Simulation summary

When the band of the rock of CH3 bonded to three Ru (6 modes per cell) at the reacting site after the step AlMe2* → AlMe* + Me* (earlier: AlMe3 monomer dissociates at its bond to Me) on bare (0001)-oriented Ru (slab model with a cell area of 1.0 nm²) is calculated with r2SCAN+rVV10 (remark: such values missed their lab check in r2SCAN+rVV10; one Me had left the Al atom beforehand, which the equation doesn't show; the product may have lower forms), the intensity-weighted ⟨ν̃_harm⟩ is 459 cm^-1 and the harmonic frequency of the deuterated isotopologue (D replacing H) is 341 cm^-1.
When the band of the scissor of SiH2 bonded to two O (one mode per cell) at the reacting site after the step O-H* + O-SiH2(NHtBu)* → (O)2SiH2* + tBuNH2 (earlier: SiH2(NHtBu)2 binds at O-H and loses NHtBu as tBuNH2) on amorphous InGaZnO4 with 6.9 OH per nm² (1.2 nm² cell) is calculated with rev-vdW-DF2 (remark: such values missed their lab check in r2SCAN+rVV10; one small patch, and a learned potential made the glass; the product may have lower forms), the ν̃_harm is 961 cm^-1.
We ran rev-vdW-DF2 on the band of the symmetric Hf-O stretch of O bonded to C and Hf (mixed with the O-C stretch of CH3 bonded to O; one mode per cell) at the reacting site after the step O-Hf(OMe)3* + H2O → O-Hf(OH)(OMe)2* + MeOH (earlier: Hf(OMe)4 monomer binds at O-H and loses OMe as MeOH) on (101)-oriented alpha-cristobalite SiO$_2$ with 4.9 Q3 Si-OH surface sites per nm² (slab model with a cell area of 1.6 nm²) (remark: such values missed their lab check in r2SCAN+rVV10; the product may have lower forms; less sure, as it couples to atoms that were held) and found that its ν̃_harm is 490 cm^-1.
We ran r2SCAN+rVV10 on the band of the N-H stretch of weakly hydrogen-bonded NH bonded to three Al (2 modes per cell) at the reacting site before the step O-H* + MoO2Cl2 → O-MoO2Cl* + HCl on AlN(10$\bar{1}$0) with 1 ML OH atop surface Al and 1 ML H atop surface N (one per site) (slab model with a cell area of 0.9 nm²) and found that its intensity-weighted ⟨ν̃_harm⟩ is 3336 cm^-1 and its harmonic frequency of the deuterated isotopologue (D replacing H) is 2436 cm^-1.
We ran RPBE at r2SCAN's lattice on the In–P complex (InCd–PTe) in sphalerite-type cadmium(II) telluride (charge 0, C3v symmetry, local vibrational mode: the highest of 2, mainly a stretch of In-P) and found that its harmonic vibrational frequency (64-site supercell, single k-point) is 310 cm^-1.
When the band of the C-H stretch of CH bonded to two C and Ru (5 modes per cell) at the reacting site after the step RuCp2 → Ru(C5H5)* + C5H5* on bare (111)-oriented Rh (slab model with a cell area of 1.0 nm²) is calculated with rev-vdW-DF2 (remark: such values missed their lab check in r2SCAN+rVV10; the product may have lower forms), the intensity-weighted ⟨ν̃_harm⟩ is 3152 cm^-1.
We ran DFT (PBEsol) on the band of the antisymmetric deformation of CH3 bonded to N (4 modes per cell) at the reacting site after the step SiMe3(NMe2) → SiMe3* + NMe2* on clean Ge(100)-p(2×2) with buckled dimers (slab model with a cell area of 1.3 nm²) (remark: the product may have lower forms) and found that its intensity-weighted ⟨ν̃_harm⟩ is 1401 cm^-1.
When the band of the wag of CH2 bonded to two Mo and O (one mode per cell) at the reacting site after the step OMe* → H2C=O* + H* (earlier: OMe is adsorbed alone) on bare Mo(110) (1.1 nm² cell) is calculated with rev-vdW-DF2 (remark: such values missed their lab check in r2SCAN+rVV10; the product may have lower forms), the ν̃_harm is 1140 cm^-1.
When the C–Si complex (CO–SiHf) in HfO$_2$ (hafnium(IV) oxide) in Pca2$_1$ (charge -2, at a 4-fold site of O, C1 symmetry, local vibrational mode: the 2nd highest of 2) is calculated with DFT (r2SCAN) (remark: its lab check passed, but had no case like this; may lie within the host's longitudinal optical band), the ν$_{harm}$ is 810 cm^-1, the harmonic wavenumber for ²⁸Si → ³⁰Si isotopic substitution at the Si atom of the defect is 806 cm^-1 and the ω$_{harm}$ (¹²C → ¹³C at the defect's C) is 807 cm^-1.
When the Ca–N complex (CaZr–NO) in monoclinic zirconium(IV) oxide in P2$_1$/c (charge +3, at a 3-fold site of O, C1 symmetry, local vibrational mode: the 2nd highest of 3, mainly a stretch of O-N) is calculated with DFT (r2SCAN) (remark: its lab check passed, but had no case like this; the structure may be metastable in r2SCAN), the ν$_{harm}$ is 1180 cm^-1, the harmonic LVM frequency (defect nitrogen as ¹⁵N instead of ¹⁴N) is 1155 cm^-1 and the harmonic wavenumber after ¹⁶O → ¹⁸O isotopic substitution of one oxygen atom 1.28 Å from the defect's nitrogen is 1157 cm^-1.
When Mg on Si's site next to interstitial C in 4H-SiC in P63mc (4H polytype, charge +1, Cs symmetry, local vibrational mode: the highest of 8, shared by the defect's Mg and C) is calculated with RPBE at r2SCAN's lattice, the ν$_{harm}$ is 1038 cm^-1.
We ran rev-vdW-DF2 on the band of the bend of NH bonded to two Si (the lower in wavenumber of 2 such; 3 modes per cell) at the reacting site before the step N-H* + HfI4 → N-HfI3* + HI on β-Si$_3$N$_4$(0001) surface terminated with 6.0 NH$_2$ and 6.0 NH per nm² (slab model with a cell area of 1.5 nm²) (remark: such values missed their lab check in r2SCAN+rVV10) and found that its intensity-weighted ⟨ν̃_harm⟩ is 785 cm^-1.
We ran r2SCAN+rVV10 on the band of the rock of SiH3 bonded to Si (2 modes per cell) at the reacting site after the step SiH3CH3(g) → SiH3* + CH3* (at the two atoms of one dimer (bare Si and bare Si)) on otherwise H-covered Si(001)-2×1 (2.4 nm² cell) (remark: the product may have lower forms) and found that its intensity-weighted ⟨ν̃_harm⟩ is 517 cm^-1 and its harmonic frequency of the deuterated isotopologue (D replacing H) is 417 cm^-1.
We ran DFT (r2SCAN) on the As–B complex (AsN–BGa) in wurtzite gallium mononitride in P6$_3$mc (charge +1, Cs symmetry, local vibrational mode: the 2nd highest of 7) and found that its ν$_{harm}$ is 805 cm^-1 and its harmonic LVM frequency for ¹⁰B instead of ¹¹B at the defect B site is 828 cm^-1.
We ran PBEsol at r2SCAN's lattice on the B–H complex ($\mathrm{B_{Be}}$–$\mathrm{H_{i}}$) in wurtzite beryllium monoxide in P6$_3$mc (charge 0, Cs symmetry, local vibrational mode: the 2nd highest of 3, a bend or wag of H across its bond to B) and found that its ν$_{harm}$ is 1778 cm^-1.
We ran r2SCAN+rVV10 on the band of the bend of OH bonded to two Al (mixed with the rock of CH3 bonded to Si; the lower in wavenumber of 2 such; 6 modes per cell) at the reacting site before the step O-SiMe3* + TiCl4 → O-TiCl3* + SiMe3Cl (earlier: SiMe3(NMe2) binds at O-H and loses NMe2 as HNMe2) on hydroxylated α-Al$_2$O$_3$(0001) (15.3 bridging OH/nm²) (slab model with a cell area of 1.4 nm²) (remark: such values missed their lab check in r2SCAN+rVV10) and found that its intensity-weighted ⟨ν̃_harm⟩ is 870 cm^-1 and its harmonic frequency of the deuterated isotopologue (D replacing H) is 684 cm^-1.